Simulation summary

Pt4NiAl2Si3 (Amm2)
functional: HISS
calculated band-gap energy: 0.0 eV